Computed values

Formula; System; Method; Remark; Equilibrium charge state with E_F = E_VBM of Si0.5Ge0.5 [e]; q (E_F at Si0.5Ge0.5 CBM) [e]
Ge dangling bond bonded to two Si atoms and one Ge atom near the interface between SiO2 and fully relaxed Si0.5Ge0.5(001); 0.6 Å into the Si0.5Ge0.5 from interface 2; HISS; "one site in one model; shallow levels aren't counted"; 0.00; -1
Si vacancy with added 2 H near the interface of pseudomorphic Si0.5Ge0.5 on Si(001); 3.4 Å into the Si from interface 1; TASK; "one site in one model; shallow levels aren't counted"; 0.00; -1